{"formula": "MoVSn2S8", "sg": "P3m1", "xc": "mBEEF", "density of states within about 0.4 eV of the Fermi level [states/eV per atom]": 0.158, "largest spin moment on one atom [μB]": 1.452}
{"formula": "TiMo2Si2C5", "sg": "P3m1", "case": "gallium at the silicon position (Ga_Si) (site 1 of 2), 1-in-8 replacement", "xc": "MS-PBEl", "density of states within about 0.4 eV of the Fermi level [states/eV per atom]": 0.465}
{"formula": "HfMoN", "sg": "P4/nmm", "case": "selenium at the nitrogen position (Se_N), 1-in-8 replacement", "xc": "BEEF-vdW", "density of states within about 0.4 eV of the Fermi level [states/eV per atom]": 0.397}
{"formula": "Sc2ZrPd", "sg": "P4/mmm", "case": "neutral Sc-on-Zr antisite, 32-atom cell", "xc": "vdW-DF3-opt2", "density of states within about 0.4 eV of the Fermi level [states/eV per atom]": 1.127}
{"formula": "SnSi6CGe6", "sg": "P1", "xc": "GGA-PBEsol", "remark": "doubtful: it relaxed to a cell whose proportions differ from the given one's by over 8%", "density of states within about 0.4 eV of the Fermi level [states/eV per atom]": 0.093}
{"formula": "Ta2Co3Al3", "sg": "P-4m2", "xc": "r2SCAN meta-GGA", "density of states within about 0.4 eV of the Fermi level [states/eV per atom]": 0.647, "spin polarisation near the Fermi level [%]": -23.53, "largest spin moment on one atom [μB]": 1.577}
{"formula": "La2Pt4ZnGa3", "sg": "P-4m2", "case": "neutral platinum vacancy (V_Pt) (site 2 of 3), 30-atom simulation cell", "xc": "HSE06 hybrid DFT", "density of states within about 0.4 eV of the Fermi level [states/eV per atom]": 0.492}
{"formula": "YScAsTe", "sg": "Cm", "xc": "GGA-PBEsol", "density of states within about 0.4 eV of the Fermi level [states/eV per atom]": 0.422, "energy of mixing from Sc2AsTe and Y2AsTe in the R-3m structure [meV/atom]": 15.08}
{"formula": "NbSi", "sg": "P2_13", "case": "tantalum at the niobium position (Ta_Nb), 1-in-16 replacement", "xc": "optB88-vdW", "density of states within about 0.4 eV of the Fermi level [states/eV per atom]": 0.512}
{"formula": "NbMoSe4", "sg": "R3m", "case": "neutral antisite niobium on the molybdenum sublattice (Nb_Mo), 24-atom simulation cell", "xc": "rVV10", "density of states within about 0.4 eV of the Fermi level [states/eV per atom]": 0.596}
{"formula": "Hf2Zr2N3", "sg": "Cm", "case": "carbon at the nitrogen position (C_N) (site 3 of 6), 1-in-18 replacement", "xc": "GGA-PBEsol", "density of states within about 0.4 eV of the Fermi level [states/eV per atom]": 0.444}
{"formula": "TiIrCuAl6", "sg": "P4mm", "case": "neutral antisite titanium on the iridium sublattice (Ti_Ir), 36-atom simulation cell", "xc": "GGA-PBEsol", "density of states within about 0.4 eV of the Fermi level [states/eV per atom]": 0.485}
{"formula": "Bi2O2Te", "sg": "I4/mmm", "case": "Sb substituting for Bi, 10% Sb", "xc": "GGA-PBEsol", "density of states within about 0.4 eV of the Fermi level [states/eV per atom]": 0.075}
{"formula": "Cs2NaNbOF5", "sg": "I4mm", "case": "neutral cesium vacancy (V_Cs), 30-atom simulation cell", "xc": "DFT-LDA", "remark": "doubtful: the average over energy may be far from the value at the Fermi level itself, and can even change the other way", "density of states within about 0.4 eV of the Fermi level [states/eV per atom]": 0.296}
{"formula": "Co2CuAl2", "sg": "R-3m", "case": "Pt substituting for Co, 1 in 14", "xc": "GGA-PBEsol", "density of states within about 0.4 eV of the Fermi level [states/eV per atom]": 0.966, "spin polarisation near the Fermi level [%]": -37.58, "net spin moment of the cell [μB]": 11.24, "largest spin moment on one atom [μB]": 0.976}
{"formula": "CsCu4Se3", "sg": "P4/mmm", "xc": "TM", "density of states within about 0.4 eV of the Fermi level [states/eV per atom]": 0.504}